First-principles data

1. NiSb2 (Pnnm): AM05 calculated band gap Eg 0.00 eV
2. trigonal TiSi₃O₈ (P3): DFT-LDA calculated band gap Eg 4.32 eV
3. monoclinic Ag₃PdMn₂O₆ (C2/m): r2SCAN meta-GGA highest spin magnetic moment among all atomic sites 3.760 μ_B
4. orthorhombic MoHfP₂ (Imm2), under uniaxial strain of -2.4% in the [100] direction: DFT (PBE) maximum first-shell Hf–neighbour separation r_max 2.622 angstrom, mean lateral strain ε_lat 0.790 %